Computed values

r2SCAN run on F at the coincidence interface of Rh(111) with N-terminated TiN(111), substituting for Rh 0.9 Å from the interface plane, one solute atom per 1.00 nm², matched at 16:13 surface cells, rotated by 13.9°, TiN strained by -0.4% and -0.4% (remark: not checked against measurements; an idealized interface, with no sites tried inside the TiN; a lower, rearranged form isn't counted) finished: E_seg relative to a substitutional site in bulk Rh (negative if bound) = -1.64 eV